{"formula": "clean Rh(111) surface", "case": "surface Rh atom (bonded to H and 9 Rh, and to Si of the adsorbate; 0.1 Å above the adsorbate-free surface's top heavy atom; one of 3 alike) beside the adsorbed product of the step SiH3* → SiH2* + H* (earlier: SiH4 dissociates at its bond to H), at a coverage of 1.01/nm²", "xc": "r²SCAN+rVV10", "remark": "two H had left the Si atom beforehand, which the equation doesn't show; the product may have lower forms", "bond length Rh-H [Å]": 1.80, "shortest bond length Rh-Rh [Å]": 2.68, "longest bond length Rh-Rh [Å]": 2.76, "bond length Rh-Si (to the adsorbate) [Å]": 2.29}